Calculated properties

When Ta₂RhIrBa₂F₂ (space group P-4m2, tetragonal) is calculated with PET-MAD-S 1.6 (machine-learned potential), the lowest zone-center optical phonon frequency (negative if imaginary) is -114.3 cm⁻¹.
When Ga₈N₂AsP₃Sb₂ (space group C2, monoclinic) is calculated with SCAN, the calculated bandgap energy is 0.87 eV.